compound & space group & theory & result \\
\hline
Rh$_3$Ir & Pm$\bar{3}$m, No. 221 & PBEsol & formation energy 0.0 eV/atom \\
In$_3$Hg$_2$Ag$_3$Te$_4$Se$_4$ & P2, No. 3 & HISS & calculated E$_g$ 1.0 eV \\